First-principles data

- B1 magnesium oxide, Co atom occupying a Mg lattice site (Co_Mg), charge +2, spin 1/2, about D3d symmetry, nucleus: O with 1 Co at 1.92 Å and 5 Mg at 2.13 to 2.36 Å, 1.92 Å from the atom with the most spin, mean of 6 alike: PBEsol on HSE06 geometries (remark: a mean over unlike nuclei or directions; another electronic state than HSE06's) ¹⁷O A_iso -1.88 MHz, anisotropic part b of the ¹⁷O hyperfine interaction (A∥ = a_iso + 2b) 4.67 MHz, e²qQ/h for ¹⁷O -5.78 MHz, ∫(ρ↑ − ρ↓) dV over the atom's Voronoi cell 0.019 electrons
- ZrO2/SiO2 bilayer on (001) silicon, O atom (bonded to 1 H at 0.99 Å and 2 Si at 1.79 to 1.80 Å; bonded to the added H; at the Si/SiO2 interface at the channel's upper face) at interstitial H (charge +1; 1.0 Å into the amorphous SiO2 from the Si/SiO2 interface at the channel's upper face) in a stack: HSE (remark: one small model of the interface) ground-state O partial charge from intrinsic atomic orbitals -0.73 e
- gas-phase reaction between IrCl(CO)3 and SiCl3 yielding Ir(CO)3 and SiCl4 by abstraction: CCSD(T)//ωB97X-D3(BJ) (remark: the same calculation in ωB97M-V missed its lab check on transition metals' reaction enthalpies; strong spin-orbit coupling is left out) ΔHr(T = 298 K) -66.3 kJ mol⁻¹
- initially adsorbate-free Cu(111) slab with I added at an areal density of 6.1 nm⁻², recoil ejection of CuI from the surface, kick along the outward normal to the group CuI as a whole with ligands that it shared with its neighbours, which has 9 Cu-Cu and 2 I-Cu bonds to the surface and whose Cu lies 2.22 Å below the highest atom, 0.66 nm² cell at 0 K: r²SCAN (remark: this method missed its lab check on differences between elements' cohesive energies) energy required to fully detach neutral CuI without re-optimisation of either fragment 4.64 eV